Computed values

crystal	system	functional	remark	atom-averaged electrostatic potential of layer 8 minus that of layer 7 (counting from the bottom) [mV]
8-layer stack of BN in Ab Bc Ca Ab Bc Ca Ab Bc stacking	bottom-up stacking notation, uppercase anions	rev-vdW-DF2	not checked against measurements	108.0